| Compound | Space group | Case | Method | Calculated band gap Eg [eV] |
|---|---|---|---|---|
| (110) V2Ti surface | I4/mmm | d_slab = 4.3 Å | HSE06 | 0.0 |
| Sn2Ni4Sr | - | (101) slab, thickness ~8 Å, Pt replacing the outermost Ni atoms | HISS | 0.0 |
| TlHg | Pm-3m | - | vdW-DF | 0.0 |
| GaCuTeS | Cc | - | M06-HF | 7.1 |
| Pb2Sn2HgS5 | Cm | (010) surface, 6.2 Å film | HSE06 | 1.3 |
| W3S4Se2 | Amm2 | - | r²SCAN+D3(BJ) | 1.1 |
| (010) ZnHg2Cd2S5 surface | Cm | d_slab = 4.1 Å | HSE12s | 2.8 |
| (10-10) NiIr surface | R-3m | d_slab = 4.6 Å | HSE06 | 0.0 |